DFT results

gaseous Rh(NH2)⁻, doublet, anion of: amidorhodium; B2GP-PLYP-D3(BJ)//ωB97X-D3(BJ); ΔE$_{el}$(doublet → quartet): 0.12 eV
gas-phase dissociative electron attachment e⁻ + SiH2(OtBu) → SiH(OtBu)⁻ + H; PBE0-D3(BJ)//ωB97X-D3(BJ) (remark: not checked against measurements); 0 K thermochemical threshold energy: 1.93 eV
surface reaction TiBr$_2$* + H* → TiBr* + HBr* on the Si-terminated (111) surface of C54 TiSi$_2$; harmonic transition-state theory on r2SCAN+rVV10//rev-vdW-DF2 (remark: the same calculation in rev-vdW-DF2 missed its lab check on barriers); 200 °C forward rate constant per site at unit coverages, log10(k/s⁻¹): -2.7; 300 °C forward rate constant per site at unit coverages, log10(k/s⁻¹): 0.1; 400 °C forward rate constant per site at unit coverages, log10(k/s⁻¹): 2.0; log10 of the site-normalized backward rate constant in s⁻¹ at unit coverages, 300 °C: 11.7
ZnCl$_2$/Ru(0001); r2SCAN+rVV10//rev-vdW-DF2 (remark: the same calculation in rev-vdW-DF2 missed its lab check; some starts fell apart, so it may be short-lived); adsorbate binding energy (negative = attractive): -2.26 eV; E$_f$ [reference phases: Zn(s), HCl(g), H$_2$(g)]: -2.99 eV
binding of H$_4$SiO$_4$ to [MoO$_2$(OH)$_2$(H$_2$O)] in water to give [MoO$_2$(H$_3$SiO$_4$)(OH)(H$_2$O)$_2$], ligand, in any protonation state: silicate; r2SCAN-D4/SMD//B3LYP-D4 with 12 explicit outer waters (remark: not checked against measurements, and ωB97M-V/SMD's mean absolute error on binding constants is 1.8 log units); log K value for the reaction at 25 °C: 2.4
(0001)-oriented α-Al$_2$O$_3$ with a hydroxylated surface (15.3 bridging OH sites/nm²), ordered monolayer of the silanetriol C12H28O3Si (O-H* + R-Si(OH)3 → O-Si(OH)2R* + H2O, R = dodecyl); optB88-vdW on rev-vdW-DF2 geometries (remark: this kind of calculation missed its lab check; the silanes aren't cross-linked); optimal packing density in terms of energy per molecule, comparing 3.41 and 5.11: 3.41 molecules/nm²
Mo$_3$Si (Pm-3n, No. 223), oxygen interstitial (O$_{i}$), most stable site, O next to 1 Si and 3 Mo; r2SCAN (remark: rough, from a coarse k-mesh); V$_{rel}$: 10.0 Å3
amorphous InGaZnO$_4$ cooled from the melt at 3 K/ps, In atom (bonded to 5 O; to 6 O without the defect; 2.53 Å from the defect) at an O vacancy (charge 0; the missing O was bonded to 1 In, 1 Ga and 2 Zn; nearest metals Ga at 1.6 Å, Zn at 1.9 Å, Zn at 2.5 Å, In at 2.5 Å and Ga at 3.5 Å); LAK on r2SCAN geometries (remark: such values missed their lab check, which had only other elements; a learned potential made the glass); ¹¹⁵In C_Q: -437 MHz
an isolated pair of neutral Ar and As atoms, lowest electronic state found, relative to the separate atoms; scalar-relativistic LDA (remark: not checked against measurements); interatomic potential at 0.2 Å: 10995.0 eV; interatomic potential at 0.25 Å: 6728.1 eV; interatomic potential at 0.3 Å: 4352.9 eV; interatomic potential at 0.35 Å: 2971.4 eV; interatomic potential at 0.4 Å: 2126.6 eV; interatomic potential at 0.45 Å: 1566.6 eV
an isolated pair of neutral I and Hg atoms, lowest electronic state found, classical scattering by the repulsive part of the potential, by centre-of-mass energy; scalar-relativistic Hartree-Fock (remark: not checked against measurements); momentum-transfer cross section at 100 eV: 6.03 Å²; momentum-transfer cross section at 300 eV: 3.99 Å²; momentum-transfer cross section at 1000 eV: 2.33 Å²; momentum-transfer cross section at 3000 eV: 1.30 Å²
wurtzite ZnO with Ca on 25% of the cation sites, (0001) film at -3% biaxial strain, one quasi-random Zn36Ca12O48 cell; PBEsol (remark: not checked against measurements); k$_t$^2: 6.7 %
third transition state in the aqueous cleavage of the Ge-O bond of Ge(OH)3-OH by F⁻, 3 further explicit waters, etchant at 1 mol/L, associative path; at this point: Ge-O breaks and H transfer; B3LYP-D4/C-PCM; length of the Ge–O bond to the leaving group: 2.179 Å; magnitude of the imaginary vibrational frequency: 637 1/cm